{"formula": "baddeleyite-type HfO2", "case": "V(O)–V(O), 4-fold Hf-coordinated O site (mean distance 2.20 Å) and 4-fold Hf-coordinated O site (mean distance 2.20 Å), total magnetic moment 1 μB for q = -1 and 0 μB for q = -2", "xc": "HISS", "remark": "the spin is unsure; the host also self-traps holes; such values missed their lab check", "0 K emission peak width (FWHM) for capture of a VBM hole by the -2 charge state [eV]": 0.44}
{"formula": "OH-terminated amorphous SiO2 (4.1 OH/nm²)", "case": "reaction O-Si(OMe)3* + H2O → O-Si(OH)(OMe)2* + MeOH (co-reactant's ligand exchange; following O-H* + Si(OMe)4 → O-Si(OMe)3* + MeOH; the grafted Si is bonded to one O of the surface), 1.45 nm² supercell", "xc": "HSE06-D3(BJ)//r²SCAN+rVV10", "remark": "r2SCAN+rVV10 missed its lab check on barriers; a higher saddle may lie on the way; one patch of a glass that a learned potential made", "surface reaction barrier from the adsorbed reactant, E_act [eV]": 1.09, "saddle-point energy relative to the separated reactants [eV]": 0.63, "reverse activation barrier measured from the adsorbed final state [eV]": 0.73}